Simulation summary

## Ta2N in P-31m, solute Sb atoms, chemical-potential range limited by precipitation of the pure elements or by vacancies forming spontaneously, without other compounds as competing phases
RPBE on r2SCAN geometries results
remark: the same calculation in r2SCAN missed its lab check; this route is in doubt
equilibrium activation energy for diffusion by the Ta vacancy mechanism, relative to its most stable site (Ta-rich limit): 4.96 eV
activation energy for Ta-vacancy-mediated diffusion at equilibrium under N-rich conditions, referenced to the most stable site: 3.79 eV